First-principles data

amorphous SiO2 with 4.1 Si-CH3 per nm², O atom (in C11H20O2; bonded to C, and to Si of the surface; accepting an H bond from O) of reacted 2,2,6,6-tetramethyl-3,5-heptanedione (enol) (turned into C12H23O2 (with CH3 from the slab, on Si)), coverage 0.34 per nm² by HSE06 ΔSCF on r2SCAN+rVV10 geometries (remark: its lab check passed, but had no case like this; one small patch, and a learned potential made the glass; other products may be lower) → O 1s core-level binding energy (CLBE, from the surface's pre-adsorption vacuum level, aligned to one measured peak) 537.09 eV, EB(O 1s) − EB(substrate O 1s) -0.19 eV
amorphous InGaZnO4 cooled from the melt at 3 K/ps, O atom (of a hydroxyl; neighbours Ga at 1.94 Å (which has 4 O), In at 2.29 Å (5 O), In at 2.59 Å (6 O); H at 0.976 Å; 0.98 Å from the defect) at an O vacancy holding two H (charge +2; as one H on metal and a hydroxyl; the missing O was bonded to 2 In, 1 Ga and 1 Zn; nearest metals Ga at 1.9 Å, Zn at 2.1 Å, In at 2.3 Å, In at 2.5 Å and Zn at 3.3 Å) by HSE06 ΔSCF on r2SCAN geometries (remark: a learned potential made the glass; without the cell's charged background, about 0.2 eV higher per unit of positive charge) → O 1s core-level shift (CLS) from the mean O binding energy in the pristine film 1.97 eV
ruthenium (space group P63/mmc), substrate-free layer, 0.85 nm thick, parallel to the (0001) plane, 4 monolayers by PBEsol on rescaled r2SCAN geometries (remark: not checked against measurements) → per-atom excess energy E_exc vs. bulk (0 K) 0.598 eV per atom, (E − E_bulk)/A at 0 K (A the nominal surface area) 3.05 J m-2
monoclinic hafnium oxide (space group P21/c), nickel-for-hafnium substitution, spin magnetic moments of 2 and 1 μB in charge states -2 and -3, respectively by r²SCAN (remark: the host also self-traps holes; such energies were too low in their lab check) → vertical photoluminescence energy for hole capture at charge -3 2.86 eV